| formula | symmetry | method | cell volume per atom [A^3/atom] |
|---|---|---|---|
| Ti6CoCu | I4/mmm | GGA-PBEsol | 14.8 |